BaSr₂MgSi₂O₈ (P3̄m1, trigonal) | r2SCAN meta-GGA | Si–O nearest-neighbor distance: 1.60 Å | Mg–O nearest-neighbor distance: 2.08 Å | Sr–O nearest-neighbor distance: 2.38 Å | Ba–O nearest-neighbor distance: 2.81 Å
ZnAlAsS (R3m, rhombohedral) | r²SCAN with HSE06 band edges | p-type Fermi-level pinning energy relative to the valence band maximum: 0.28 eV | n-type Fermi-level limit below the conduction band edge: 0.60 eV
Sr₂ZnPdO₅ (Cmc2₁, orthorhombic), Al_Zn | HSE06 hybrid DFT | (0/+1) CTL above the VBM: 1.42 eV | (0/+1) CTL below the CBM: 0.50 eV
cubic CdS (F4̄3m, cubic), Cl_S | HSE06 hybrid DFT (remark: further charges may be stable) | (0/+1) CTL above the VBM: 2.08 eV | (0/+1) CTL below the CBM: 0.03 eV; vs measured: CdS (P63mc): defect level below the conduction band = 32.7 meV (for Cl, donor), defect level below the conduction band = 0.03 eV (for Cl, donor, on S site)